First-principles data

the reaction Ni(CH3C(CH2)CH3)Cl* → NiCl* + CH3C(CH2)CH3* on Al/Ni-terminated NiAl(110) was studied in harmonic transition-state theory on r2SCAN+rVV10//rev-vdW-DF2 (remark: the same calculation in rev-vdW-DF2 missed its lab check on barriers; only an estimate, as no saddle converged), where its log₁₀ of the forward rate constant k_f (s⁻¹) at 200 °C equals -0.5, its log₁₀ of the forward rate constant k_f (s⁻¹) at 300 °C equals 1.9, its log₁₀ of the forward rate constant k_f (s⁻¹) at 400 °C equals 3.6 and its log10 of the reverse reaction rate per site in s⁻¹ at unit coverages and 300 °C equals 8.1. Within PBEsol on rescaled r2SCAN geometries, a free-standing [110] nanowire (d = 1.15 nm) of copper [Fm-3m] (23 atoms per unit cell) (remark: this method missed its lab check on elements' work functions) is found to have an electron work function of 4.61 eV. the Σ11 (113)[1-10] symmetric tilt grain boundary in CsCl-type IrAl was studied in PBEsol + SOC + Landauer transport (remark: the same calculation in r2SCAN missed its lab check on pure metals' clean boundaries), where its specific resistance (resistance × area) equals 7.36 fΩ m², its electron reflection coefficient R (mean) equals 69.6 % and its ballistic Landauer conductance per unit area equals 0.09455 ×10¹⁵ S/m². Within r2SCAN+rVV10//rev-vdW-DF2, scission of surface-bound HCOOH into surface-bound HCO and OH on Ir(111) predosed with F to 11.6 atoms/nm² (lateral cell area: 1.03 nm²) (remark: the same calculation in rev-vdW-DF2 missed its lab check on clean surfaces' barriers; any barrier to entering the layer is left out) is found to have an E_TS relative to the gas-phase reactant of -1.38 eV. Within PBEsol ΔSCF on r2SCAN+rVV10 geometries, a C atom (bonded to H, 2 C and Ru, and to Zr of the surface) of intact adsorbed Ru(EtCp)2 on bare monoclinic ZrO2(-111) (coverage 0.75 per nm²) (remark: not checked against measurements) is found to have a core-level C 1s binding-energy shift (relative to C bonded to H, 2 C and Ru in gaseous Ru(EtCp)2, 1.43, 1.43 and 2.18 Å from its heavy neighbours) of -0.10 eV. the electron-attachment-induced cleavage of vapor-phase LaI2(OH) into neutral LaI(OH) and the atomic iodine anion was studied in ωB97M-V//ωB97X-D3(BJ) (remark: not checked against measurements), where its reaction threshold energy from thermochemistry at 0 K equals 1.02 eV. the aqueous cleavage of the Ge-H bond of GeH(GeH3)2-H (a cluster model of germanium) by HO2⁻ (keeping its O-O bond) (explicit solvation by 3 further H2O, 1 mol dm⁻³ etchant, direct mechanism involving no adduct, as an alternative to the lowest route found) was studied in LC-ωPBE-D3(BJ)/SMD//B3LYP-D4 (remark: this method missed its lab check; ωB97M-V's barriers for Ge and SiGe are far above those from measured etch rates), where its Gibbs energy of activation at 25 °C taken as the largest increase from the reactants or any preceding minimum equals 139.6 kJ mol⁻¹. Within RPBE//rev-vdW-DF2, the reaction Me-amd* → CH3NC(CH3)NCH2* + H* on Al/Co-terminated CoAl(110) (Me-amd: N,N'-dimethylacetamidinate) (remark: not checked against measurements) is found to have a ΔE_r (each adsorbed species calculated separately) of 0.06 eV. Interstitial Mo in monoclinic HfO2 [P21/c] (net spin 1 μB at charge +5 and 2 μB at charge +4) was studied in r2SCAN meta-GGA (remark: the spin is unsure; an unsure charge correction; such values missed their lab check), where its Franck–Condon relaxation energy in charge state +5 after a vertical transition from charge state +4 equals 0.86 eV, its Huang–Rhys factor in charge state +5, starting from the geometry of charge state +4 equals 19, its effective phonon frequency ħΩ for charge state +5 in the +5/+4 configuration coordinate diagram equals 36 meV, its Franck–Condon relaxation energy in charge state +4 after a vertical transition from charge state +5 equals 0.90 eV, its Huang–Rhys factor in charge state +4, starting from the geometry of charge state +5 equals 21 and its effective phonon frequency ħΩ for charge state +4 in the +5/+4 configuration coordinate diagram equals 36 meV. Within ωB97M-V//ωB97X-D3(BJ), the gas-phase ion-pair formation e⁻ + GeH3Ph → GeH3⁻ + Ph⁺ + e⁻ (remark: not checked against measurements) is found to have a reaction threshold energy from thermochemistry at 0 K of 10.16 eV. the gas-phase dissociative electron attachment e⁻ + Nb(NtBu)(OH)2 → Nb(OH)2 + NtBu⁻ was studied in r2SCAN-D4//ωB97X-D3(BJ) (remark: not checked against measurements), where its reaction threshold energy from thermochemistry at 0 K equals 4.79 eV. CHC adlayer on the Ru/Si-terminated RuSi(110) surface (CsCl structure) (lateral cell area: 0.97 nm²) was studied in rev-vdW-DF2 (remark: not checked against measurements; lies above a mixture of thinner and denser layers in rev-vdW-DF2), where its integral formation energy per adsorbate at 8.2 nm⁻², CH4(g)/H2(g) references equals 3.84 eV.